{"formula": "monoclinic barium tellurite", "sg": "P21/m", "xc": "r2SCAN meta-GGA", "theoretical density [g/cm^3]": 5.54, "formation energy ΔE_cp relative to the most competing phases [meV atom⁻¹]": -27, "cohesive energy [eV/atom]": 4.66}